First-principles data

compound  symmetry  case  theory  remark  result
α-quartz SiO2  P3221  interstitial Au, net spin 1 μB at charge 0 and 0 μB at charge -1, in a metastable form at charge -1  HISS  one charge is never the lowest (negative U); this method missed its lab check  transition level above valence band (0/-1) 5.69 eV; transition level below conduction band (0/-1) 3.28 eV
a-InZnO (In:Zn = 1:3)  -  O atom (bonded to 3 In and 2 Zn; to 2 In and 2 Zn without the defect; 3.31 Å from the defect) at interstitial H (charge -1; as H on metal; nearest metals Zn at 1.6 Å, Zn at 1.9 Å, In at 2.9 Å, Zn at 3.0 Å and Zn at 3.0 Å)  r²SCAN  not checked against measurements; a learned potential made the glass; usually not the lowest form at this charge; without the cell's charged background, about 0.2 eV higher per unit of positive charge; with the core hole its sign may differ  initial-state O 1s binding-energy shift (relative to its element's mean in the defect-free film) -0.28 eV; initial-state O 1s binding-energy shift (relative to the same atom without the defect) -0.27 eV
OH-covered monoclinic HfO₂(-111) (2.3 terminal OH nm⁻², 2.3 bridging OH nm⁻²)  -  band of the rock of CH3 bonded to Si (the highest in wavenumber of 3 such; 3 modes per cell) at the reacting site after the step O-H* + SiMe3Cl → O-SiMe3* + HCl, A_cell = 1.3 nm²  rev-vdW-DF2  not checked against measurements; the product may have lower forms  infrared intensity (per cell, field normal to the surface) 11 km/mol
gas-phase reaction Fe(CO)4(PMe3) → Fe(CO)3(PMe3) + CO  -  -  PBE0-D3(BJ)  this method missed its lab check; a ground state's spin is unsure  bond dissociation enthalpy at 298 K 178.4 kJ/mol; reaction entropy at 298 K and 1 bar 200 J/(mol K)
ion-pair dissociation channel e⁻ + GeH₂F → GeH₂⁺ + F⁻ + e⁻ (gas phase, cation as loosely bound fragments)  -  -  ωB97M-V//ωB97X-D3(BJ)  not checked against measurements  thermochemical threshold energy at 0 K 9.55 eV
OH⁻-mediated Al–N bond scission in the AlN model cluster Al(OH)₂(H₂O)-NHAl(OH)₂(H₂O) in water  -  microsolvated by 3 additional H2O, c(etchant) = 1 mol/L, bond hydrolysis  LC-ωPBE-D3(BJ)/SMD//B3LYP-D4  this method missed its lab check; includes the metal's uptake of water; the metal may hold too few waters; forms with a further bridge, which can be much lower, were left out  Gibbs energy of the reactant complex relative to the separated reactants (25 °C) -49.3 kJ/mol; Gibbs energy of the transition state relative to the separated reactants (Al-N breaks, 25 °C) 5.5 kJ/mol; Gibbs energy of the product complex relative to the separated reactants (25 °C) -76.8 kJ/mol
freestanding 5-cation-layer (001) slab cleaved from bulk C2/m β-Ga₂O₃  -  indexed with a = 12.2 Å, b = 3.0 Å, c = 5.8 Å, no adsorbates  r2SCAN+rVV10  not checked against measurements  mean bond length of O bound to 2 cations (at the face with the lower vacuum level) 1.79 Å; mean Bader charge of O bound to 2 cations (at the face with the lower vacuum level) -1.24 e; mean bond length of O bound to 3 cations (at the face with the lower vacuum level) 1.88 Å; mean Bader charge of O bound to 3 cations (at the face with the lower vacuum level) -1.29 e
Mo* on Mo(321) in the presence of 7.2 preadsorbed Cl* per nm²  -  lateral cell area: 1.11 nm²  RPBE//rev-vdW-DF2  the same calculation in rev-vdW-DF2 missed its lab check on clean surfaces  formation energy (against Mo(s)) 0.60 eV; change in adsorption energy from the clean surface (positive if weaker) 0.10 eV